Computed values

1. InAlCl4 (P21/c): r²SCAN density 2.62 g/cm3, formation energy ΔEcp relative to the most competing phases -52 meV atom⁻¹, E_coh 3.44 eV atom⁻¹
2. LaAgPd5ThS8 (Pmm2, No. 25): GGA-PBEsol volume 18.9 A^3/atom
3. Li6Ca3MgP2N8 (P1, No. 1): r²SCAN shear modulus μ 44 GPa, E-modulus 108 GPa
4. Ca2FeCrO5 (Pmc21, No. 26), (010) surface, on: anion: r²SCAN+U H adsorption energy at an anion site -0.99 eV
5. AuC12F23 (P1), no spin: rev-vdW-DF2 volume 14.0 A^3/atom
6. ordered Ga0.5Al0.5As (P63mc, No. 186): HSE volume 23.0 A^3/atom
7. VRu3 (C2/m, No. 12): r²SCAN density 10.87 g/cm3, E_coh 5.94 eV atom⁻¹, DOS at EF 1.061 per eV per atom
8. NaSbO2(OH)2 (C2/m, No. 12), scheme: MBD-FI, parts: layers: HSE06+TS (on r²SCAN+rVV10's structures) (remark: unreliable with an alkali metal) exfoliation energy from HSE06 with the Tkatchenko–Scheffler correction 62.1 meV Å⁻²
9. ScZrInB3 (P-3m1, No. 164): r²SCAN E_f -0.74 eV atom⁻¹
10. Rb6OSeF2 (R-3, No. 148), (10-14) surface: the study of a molecule's splitting in DFT (r²SCAN, on a path from the gas that only a learned potential relaxed) (remark: on (10−14)) r2SCAN activation energy for H2 dissociation from the gas phase 0 eV
11. V3Te4 (C2/m, No. 12): r²SCAN+rVV10 calculated bandgap 0.00 eV
12. Na2BiSbO6 (R3, No. 146): r²SCAN E_f -1.53 eV atom⁻¹